Computed values

Within DFT-PBE, trigonal CrFeS2 (No. 164) is found to have a density of electronic states g(E) within roughly 0.4 eV on either side of the Fermi level of 0.782 states/eV per atom and a maximum local spin moment of 2.870 Bohr magnetons. A neutral Mo vacancy (6-fold site) in tetragonal Mo3B2 (No. 127) (30-atom supercell) was studied in DFT-PBE, where its density of electronic states g(E) within roughly 0.4 eV on either side of the Fermi level equals 0.515 states/eV per atom. Pt incorporated on the Cu sublattice in orthorhombic RuCuAl2 (No. 67) (1/8 substitution) was studied in DFT (LDA), where its density of electronic states g(E) within roughly 0.4 eV on either side of the Fermi level equals 0.483 states/eV per atom. P incorporated on the C sublattice in tetragonal CSi7 (No. 115) (1/4 substitution) was studied in DFT-PBEsol, where its density of electronic states g(E) within roughly 0.4 eV on either side of the Fermi level equals 0.113 states/eV per atom. Neutral Hf on the Nb site in rhombohedral HfNbCN (No. 160) (28-atom supercell) was studied in DFT (r2SCAN), where its density of electronic states g(E) within roughly 0.4 eV on either side of the Fermi level equals 0.277 states/eV per atom. Within DFT-PBEsol, N substituting for C in Nb2SC MAX phase (P63/mmc) (1 in 8) is found to have a density of electronic states g(E) within roughly 0.4 eV on either side of the Fermi level of 0.467 states/eV per atom. Within DFT-PBE, tetragonal Al2CoNi (No. 123) is found to have a density of electronic states g(E) within roughly 0.4 eV on either side of the Fermi level of 0.551 states/eV per atom. A neutral S vacancy in shandite-type Ni3Sn2S2 (R-3m) (28-atom cell) was studied in optB88-vdW, where its density of electronic states g(E) within roughly 0.4 eV on either side of the Fermi level equals 0.534 states/eV per atom. Within PBE+D3(BJ), a neutral S vacancy in hexagonal TaMoS2Se2 (No. 187) (24-atom supercell) is found to have a density of electronic states g(E) within roughly 0.4 eV on either side of the Fermi level of 0.525 states/eV per atom. monoclinic Fe6SSe5 (No. 6) was studied in DFT (LDA), where its density of electronic states g(E) within roughly 0.4 eV on either side of the Fermi level equals 0.758 states/eV per atom. Br incorporated on the S sublattice (site 3 of 4) in trigonal ordered SnSSe0.5Te0.5 (No. 156) (1/12 substitution) was studied in optB86b-vdW, where its density of electronic states g(E) within roughly 0.4 eV on either side of the Fermi level equals 0.275 states/eV per atom. Within revPBE, hexagonal pentatitanium trisilicide is found to have a density of electronic states g(E) within roughly 0.4 eV on either side of the Fermi level of 0.686 states/eV per atom. B incorporated on the C sublattice (site 2 of 2) in trigonal Si2CGe (No. 156) (doped with 12.5% boron) was studied in r2SCAN+D3(BJ), where its density of electronic states g(E) within roughly 0.4 eV on either side of the Fermi level equals 0.097 states/eV per atom. hexagonal Re2N (No. 194) was studied in DFT-PBE, where its density of electronic states g(E) within roughly 0.4 eV on either side of the Fermi level equals 0.379 states/eV per atom. Within DFT (r2SCAN), Ta incorporated on the Zr sublattice in hexagonal ZrTi2 (No. 187) (1/12 substitution) is found to have a density of electronic states g(E) within roughly 0.4 eV on either side of the Fermi level of 1.078 states/eV per atom. Within DFT-PBEsol, bcc iron (No. 229) is found to have a density of electronic states g(E) within roughly 0.4 eV on either side of the Fermi level of 0.927 states/eV per atom, a spin polarisation near the Fermi level of 34.28 % and a maximum local spin moment of 2.093 Bohr magnetons. In experiments on it, the ordered moment is 2.18 μB (for Fe, spin moment, 3d plus 4s, neutron diffraction). Within DFT-PBEsol, Pt incorporated on the Co sublattice in fluorite-type cobalt disilicide (1/8 substitution) is found to have a density of electronic states g(E) within roughly 0.4 eV on either side of the Fermi level of 0.305 states/eV per atom. Within DFT (r2SCAN), a neutral Se interstitial in tetragonal CuRh2Se4 (No. 141) (28-atom supercell) is found to have a density of electronic states g(E) within roughly 0.4 eV on either side of the Fermi level of 0.390 states/eV per atom. Within optB88-vdW, trigonal Ge2SbAuTe5 (No. 156) is found to have a density of electronic states g(E) within roughly 0.4 eV on either side of the Fermi level of 0.523 states/eV per atom. Au7Cu (C2/m) was studied in DFT-PBE, where its density of electronic states g(E) within roughly 0.4 eV on either side of the Fermi level equals 0.281 states/eV per atom. Within DFT-PBEsol, Ga substituting for Si (site 2 of 4) in Zr2TiPdSi4 (Pm) (12.5% Ga) is found to have a density of electronic states g(E) within roughly 0.4 eV on either side of the Fermi level of 0.557 states/eV per atom. Within DFT-PBEsol, a neutral Co interstitial in Ru3CoAl6 (P3m1) (30-atom cell) is found to have a density of electronic states g(E) within roughly 0.4 eV on either side of the Fermi level of 0.551 states/eV per atom. orthorhombic CrGe2Se3 (No. 71) was studied in DFT (r2SCAN), where its density of electronic states g(E) within roughly 0.4 eV on either side of the Fermi level equals 0.257 states/eV per atom, its spin polarisation near the Fermi level equals 97.97 % and its maximum local spin moment equals 3.846 Bohr magnetons. orthorhombic ordered TiV2Ta0.5Nb0.5Si4 (No. 38) was studied in DFT (r2SCAN), where its density of electronic states g(E) within roughly 0.4 eV on either side of the Fermi level equals 0.552 states/eV per atom. Within DFT-PBEsol, Sn substituting for In in Zr2InC MAX phase (P63/mmc) (1 in 8) is found to have a density of electronic states g(E) within roughly 0.4 eV on either side of the Fermi level of 0.314 states/eV per atom. Within DFT-PBE, a neutral S vacancy in TaPtS2Se2 (P-3m1) (24-atom cell) is found to have a density of electronic states g(E) within roughly 0.4 eV on either side of the Fermi level of 0.403 states/eV per atom. Neutral Te on the Se site (site 2 of 7) in trigonal ordered NbSe1.75Te0.25 (No. 156) (36-atom supercell) was studied in DFT-PBE (remark: doubtful), where its density of electronic states g(E) within roughly 0.4 eV on either side of the Fermi level equals 0.728 states/eV per atom. trigonal W2Ti2C3Si (No. 164) was studied in MS2, where its density of electronic states g(E) within roughly 0.4 eV on either side of the Fermi level equals 0.391 states/eV per atom. A neutral Al vacancy in cubic CoNi3Al4 (No. 229) (32-atom supercell) was studied in DFT (r2SCAN), where its density of electronic states g(E) within roughly 0.4 eV on either side of the Fermi level equals 0.355 states/eV per atom, its spin polarisation near the Fermi level equals 0.23 % and its maximum local spin moment equals 1.202 Bohr magnetons. Within rev-vdW-DF2, a neutral N vacancy (site 2 of 3) in trigonal YSc5N6 (No. 164) (36-atom supercell) is found to have a density of electronic states g(E) within roughly 0.4 eV on either side of the Fermi level of 0.131 states/eV per atom. Within GFN1-xTB (tight binding), a neutral C vacancy (site 3 of 3) in trigonal Ge4SnC3 (No. 156) (32-atom supercell) is found to have a density of electronic states g(E) within roughly 0.4 eV on either side of the Fermi level of 0.214 states/eV per atom. rock-salt HfN (Fm-3m) was studied in DFT-PBE, where its density of electronic states g(E) within roughly 0.4 eV on either side of the Fermi level equals 0.290 states/eV per atom.